DFT results

Q: What does r2SCAN give for Pd13Si2 in P-1?
A: The shear modulus of elasticity is 36.5 GPa, the Young's modulus (Y) is 102 GPa, the Poisson's ratio is 0.40, the theoretical density is 10.8 g/cm3, the B is 158 GPa and the universal anisotropy index A^U is 2.4.

Q: What does r2SCAN give for LiBiC2O6 in R-3?
A: The hole effective mass in the ab plane is 2.3 m_e and the c-axis hole effective mass is 14 m_e.

Q: What does r2SCAN give for SrGaTeO6 in P-31c?
A: The O-projected spin moment magnitude from a calculation with spin-orbit coupling is 0.16 μ_B and the total spin mag. moment incl. SO coupling is 1.00 μB per formula unit.

Task: estimate the r2SCAN result for Sn2AuMg6 in Immm.
Answer: electronic density of states N(E_F) with SO coupling 0.40 per eV per atom

Q: What does r2SCAN give for Au7Bi2 in R-3m?
A: The Au 5d orbital occupancy per atom is 9.7, the centre of gravity of the occupied Au 5d states with respect to the Fermi energy is -4.16 eV, the Bi 6s orbital occupancy per atom is 2.0, the centre of gravity of the occupied Bi 6s states with respect to the Fermi energy is -10.91 eV, the Bi 6p orbital occupancy per atom is 3.1 and the centre of gravity of the occupied Bi 6p states with respect to the Fermi energy is -3.17 eV.

Q: What does r2SCAN give for CuPdCoTi in P4mm?
A: The C11 is 208 GPa, the C12 is 158 GPa, the C13 is 126 GPa, the C33 is 268 GPa, the C44 is 88.9 GPa and the C66 is 123 GPa.

Task: estimate the r2SCAN+rVV10 result for Zr2MnK2S6 in C2/m.
Answer: average QTAIM charge of K 0.82 e, average QTAIM charge of Mn 1.29 e, average QTAIM charge of Zr 2.22 e and average QTAIM charge of S -1.23 e

Task: estimate the r2SCAN+rVV10 result for ordered In1.75Ga0.25Bi in C2/m.
Answer: spectral width of the hyperbolic regime 0.00 eV and interband ε_2 averaged over 800–2500 nm 62

Task: estimate the r2SCAN result for V6Cr5Fe in Immm.
Answer: μ_0M_s 0.21 T and spin polarization ratio at the Fermi level -65 %

Task: estimate the r2SCAN result for Fe3CrSc2 in P6_3/mmc.
Answer: scandium site moment -0.39 μ_B, chromium site moment -2.68 μ_B and iron site moment 2.45 μ_B

Task: estimate the r2SCAN result for Sc2(SeO4)3 in P21/c.
Answer: bulk/shear modulus ratio 1.24, P-wave velocity V_P 4.64 km/s, transverse speed of sound 2.89 km/s, v_m 3.18 km/s, Debye temperature (Θ_D) 384 K and amorphous limit of the lattice thermal conductivity 0.95 W/m-K

Task: estimate the r2SCAN+rVV10 result for TiZnBaSe4 in P4/nbm.
Answer: bulk/shear modulus ratio 1.80, P-wave velocity V_P 3.45 km/s, transverse speed of sound 1.95 km/s, v_m 2.17 km/s, Debye temperature (Θ_D) 210 K and amorphous limit of the lattice thermal conductivity 0.43 W/m-K

Task: estimate the r2SCAN result for GaCu18 in R-3.
Answer: absorptive part of the interband relative permittivity at 0.5 eV 52, absorptive part of the interband relative permittivity at 0.75 eV 14, absorptive part of the interband relative permittivity at 1 eV 5.8, absorptive part of the interband relative permittivity at 1.25 eV 3.0, absorptive part of the interband relative permittivity at 1.5 eV 1.9 and absorptive part of the interband relative permittivity at 2 eV 6.9

Q: What does r2SCAN give for ZnAgPd2Sc4 in R-3m?
A: The Sc 3d projected DOS at the Fermi level (states/eV per Sc atom) is 0.76, the Pd 4d projected DOS at the Fermi level (states/eV per Pd atom) is 0.19, the Ag 4d projected DOS at the Fermi level (states/eV per Ag atom) is 0.074 and the Zn 3d projected DOS at the Fermi level (states/eV per Zn atom) is 0.013.

Q: What does r2SCAN+rVV10 give for GaZn2NaSe4 in I-42m?
A: The minimum Ga–Se interatomic distance is 2.40 Å, the minimum Zn–Se interatomic distance is 2.48 Å and the minimum Na–Se interatomic distance is 2.72 Å.

Q: What does r2SCAN give for CuPd2Sc4 in R-3m?
A: The shear modulus of elasticity is 27.8 GPa, the Young's modulus (Y) is 75.6 GPa, the Poisson's ratio is 0.36, the theoretical density is 5.55 g/cm3, the B is 91.3 GPa and the universal anisotropy index A^U is 0.48.

Q: What does r2SCAN give for GaAgPd2Sc4 in R-3m?
A: The reflectivity at 450 nm is 31 %, the reflectivity at 550 nm is 34 %, the reflectivity at 633 nm is 44 % and the reflectivity at 650 nm is 46 %.

Q: What does r2SCAN shifted to the HSE06 gap give for MoNa2F8 in P1?
A: The refractive index at 589 nm for light polarized at 44° to a is 1.61, the refractive index for 589 nm light polarised at an angle of 36° to the b-axis is 1.63 and the index of refraction at 589 nm almost perpendicular to the ab-plane is 1.63.

Task: estimate the r2SCAN shifted to the HSE06 gap result for Ca3TeO4Br2 in Amm2.
Answer: optical absorption edge at 1 μm⁻¹ (direct transitions only) 5.47 eV, computed offset of the absorption onset above the band gap 0.78 eV, optical absorption edge at 10 μm⁻¹ (direct transitions only) 5.67 eV, α_dir(589 nm) 0.00 per μm and ideal solar conversion efficiency of a 0.5 micron thick PV cell without phonon-assisted absorption 0.0 %

Q: What does r2SCAN give for wolframite-type MgMoO4 in P2/c?
A: The electric field gradient V_zz at Mg is 0.55 ×10²¹ V/m², the EFG asymmetry parameter η at the Mg site is 0.44, the magnitude of C_Q(Mg) is 2.65 MHz, the highest-frequency Mg NQR line is 0.767 MHz, the electric field gradient V_zz at Mo is -10.3 ×10²¹ V/m² and the EFG asymmetry parameter η at the Mo site is 0.99.

Task: estimate the r2SCAN result for Pd4As in P-421c.
Answer: bulk modulus B_0 163 GPa

Task: estimate the r2SCAN result for In6Ir4La in I-42m.
Answer: reflectivity at 450 nm 40 %, reflectivity at 550 nm 44 %, reflectivity at 633 nm 47 % and reflectivity at 650 nm 47 %

Q: What does r2SCAN give for Ru3ZrHf2 in P4/mmm?
A: The reflectivity at 450 nm is 47 %, the reflectivity at 550 nm is 50 %, the reflectivity at 633 nm is 53 % and the reflectivity at 650 nm is 54 %.

Q: What does r2SCAN give for GaPdSc in Pnma?
A: The real relative permittivity (n² − k²) at 633 nm is -3.1 and the imaginary relative permittivity (2nk) at 633 nm is 14.